* monoclinic hafnia, C<sub>O</sub> defect, on the O site with 4 Hf neighbours at a mean 2.20 Å, net spin 1 μB at charge -1 and 0 μB at charge -2: HSE06 hybrid DFT (remark: one charge is never the lowest (negative U); the host also self-traps holes; such values missed their lab check) emission FWHM at 0 K for hole capture in charge state -2 0.49 eV